{"formula": "OH-terminated amorphous HfO2 (6.7 OH nm⁻²)", "case": "HfCl4 adsorbed on a full inhibitor layer of dichlorodimethylsilane (bound by SiMe2Cl2 + H* → SiC2H6Cl* + HCl; 3.3 per nm²), less one molecule per cell,, supercell area of 1.19 nm²", "xc": "optB88-vdW//r2SCAN+rVV10", "remark": "not checked against measurements; one patch of a glass that a learned potential made", "non-dissociative adsorption energy (negative if bound) [eV]": -1.10}
{"formula": "bare W(110)", "case": "reaction C4H11Si* → C4H9* + H2Si* at a full inhibitor layer of butylsilane (bound by SiH3(nBu) → SiC4H11* + ½ H2; 4.7 per nm²), 1.48 nm² cell", "xc": "transition-state theory on rev-vdW-DF2//r2SCAN+rVV10", "remark": "r2SCAN+rVV10 missed its lab check on layers' densities and losses; a higher saddle may lie on the way; with estimated vibrations", "Arrhenius Ea of the forward reaction at 250 °C [eV]": 2.01, "log10 of the forward rate constant in s⁻¹ at 250 °C": -6.0, "log10 of the site-normalised forward rate (s⁻¹) at 250 °C, reverse step neglected": -6.0}
{"formula": "pristine Ru(0001)", "case": "bis(ethylcyclopentadienyl)ruthenium adsorbed on a full inhibitor layer of 1-hexene (bound by BuCHCH2 → C6H11* + ½ H2; 4.4 per nm²), A = 1.57 nm², P = 10 Pa", "xc": "transition-state theory on r2SCAN+rVV10", "remark": "not checked against measurements; with estimated vibrations", "log10(θ) at adsorption-desorption equilibrium for the intact molecule, 250 °C, reactions ignored": -8.6}
{"formula": "(101) face of α-cristobalite (SiO2) bearing 4.9 single silanol groups per square nanometer", "case": "reaction O-H* + HfCl4 → O-HfCl3* + HCl at a full inhibitor layer of (dimethylamino)trimethylsilane (bound by SiMe3(NMe2) + H* → SiC3H9* + C2H7N; 2.5 per nm²), less one molecule per cell,, supercell area of 1.63 nm²", "xc": "HSE06-D3(BJ)//r2SCAN+rVV10", "remark": "not checked against measurements", "energy of the separated products relative to the separated reactants [eV]": -0.28}
{"formula": "bare TiN(100)", "case": "MoCl5 adsorbed on a full inhibitor layer of ethanethiol (bound by EtSH → C2H5S* + ½ H2; 5.0 per nm²), 1.78 nm² cell", "xc": "transition-state theory on rev-vdW-DF2//r2SCAN+rVV10", "remark": "not checked against measurements; its electronic state is in doubt; the adsorbed precursor is ionized, so this holds only at about one per cell; with estimated vibrations", "Arrhenius Ea for molecular desorption at 400 °C [eV]": 0.62, "log10 of the rate constant for non-dissociative desorption in s⁻¹ at 250 °C": 10.8, "log10 of the rate constant for non-dissociative desorption in s⁻¹ at 400 °C": 12.2, "log10 of the rate constant for non-dissociative desorption in s⁻¹ at 550 °C": 13.0}
{"formula": "bare Cu(110)", "case": "MoCl5 adsorbed on a full inhibitor layer of (dimethylamino)trimethylsilane (bound by SiMe3(NMe2) → SiC5H14N* + ½ H2; 1.9 per nm²), less one molecule per cell,, 1.08 nm² cell", "xc": "r2SCAN+rVV10", "remark": "not checked against measurements; the inhibitors move aside, over an unknown barrier", "non-dissociative adsorption energy (negative if bound) [eV]": -5.48}